Calculated properties

- zinc-blende SiGe (space group F-43m), B on Si's site next to a vacancy of Si, an ordered alloy, charge 0, Cs symmetry: RPBE at r2SCAN's lattice (remark: the cell may be too small; may depend on the cell's size and k-points) mean distance from B to 4 Ge neighbours (for the defect's B) 2.137 Å